Simulation summary

r2SCAN+rVV10 gives TlSbTe2 (R-3m) a formation enthalpy of -0.25 eV atom⁻¹.
DFT-r2SCAN gives Co1 Fe1 Ge1 Ti1 (F$\bar{4}$3m) a formation enthalpy of -0.38 eV atom⁻¹.
DFT-r2SCAN predicts that Na2In2SiS6 (Cc) has a formation enthalpy of -1.03 eV atom⁻¹.
DFT-r2SCAN predicts that Ir3 Th1 (R$\bar{3}$m) has a formation enthalpy of -0.72 eV atom⁻¹.
r2SCAN+rVV10 gives La6Rh3Pd (P21/m) a formation enthalpy of -0.64 eV atom⁻¹.
DFT-r2SCAN gives Mg2 O3 Zn1 (Cmc2$_{1}$) a formation enthalpy of -2.47 eV atom⁻¹.
DFT-r2SCAN gives Ba2 O6 Pr1 Sb1 (R$\bar{3}$) a formation enthalpy of -2.84 eV atom⁻¹.
DFT-r2SCAN gives Ag5GeO4 (P21/c) a formation enthalpy of -0.65 eV atom⁻¹.
DFT-r2SCAN predicts that Co4 Ge1 Si3 (P2$_{1}$/m) (NSP calculation) has a formation enthalpy of -0.29 eV atom⁻¹.
r2SCAN+rVV10 predicts that NH$_{4}$SnBr$_{3}$ (ammonium tin tribromide) (Pna2$_{1}$) (NSP calculation) has a formation enthalpy of -0.68 eV atom⁻¹.
r2SCAN+rVV10 gives Ga1 La3 O1 (Pm$\bar{3}$m) a formation enthalpy of -1.55 eV atom⁻¹.
DFT-r2SCAN predicts that B6 Ca3 O18 Ti2 Zr1 (P$\bar{3}$) has a formation enthalpy of -3.08 eV atom⁻¹.
DFT-r2SCAN predicts that Au5 Nd4 Zn3 (Pm) has a formation enthalpy of -0.76 eV atom⁻¹.
DFT-r2SCAN predicts that SrAcIn (P63/mmc) has a formation enthalpy of -0.46 eV atom⁻¹.
DFT-r2SCAN predicts that Rh1 Si1 Ti1 (Pnma) has a formation enthalpy of -1.02 eV atom⁻¹.
DFT-HSE06 predicts that Ag2CdGeSe4 (I-4) has a formation enthalpy of -0.42 eV atom⁻¹.
r2SCAN+rVV10 gives BaEuN2 (C2/m) a formation enthalpy of -0.89 eV atom⁻¹.
DFT-r2SCAN predicts that MgV$_{2}$O$_{6}$ (magnesium metavanadate) (P$\bar{1}$) has a formation enthalpy of -2.66 eV atom⁻¹. In experiments on MgV2O6 (C2/m), the formation enthalpy is -2208.3 kJ/mol (298 K).
DFT-r2SCAN predicts that Pt4 Rb1 Si4 (I4/m) has a formation enthalpy of -0.72 eV atom⁻¹.
DFT-r2SCAN gives MgTeO4 (P2/c) a formation enthalpy of -1.77 eV atom⁻¹.
r2SCAN+rVV10 gives Cu2 Te3 (C2/m) a formation enthalpy of 0.01 eV atom⁻¹.
rev-vdW-DF2 predicts that Bi1 In1 Se3 (Ama2) has a formation enthalpy of -0.41 eV atom⁻¹.
r2SCAN+rVV10 predicts that Ce2 Mg1 Ni2 (P4/mbm) has a formation enthalpy of -0.22 eV atom⁻¹.
r2SCANh predicts that α-Sr$_{2}$VO$_{4}$ (I4/mmm) has a formation enthalpy of -3.08 eV atom⁻¹.